DFT results

r²SCAN+U run on Ca2CoPtO6 (space group P-1) finished: occupation n_3d per Co atom = 6.8, occupied Co 3d band centre relative to E_F = -5.10 eV, occupation n_5d per Pt atom = 7.4, occupied Pt 5d band centre relative to E_F = -4.46 eV, occupation n_2p per O atom = 5.1, occupied O 2p band centre relative to E_F = -2.93 eV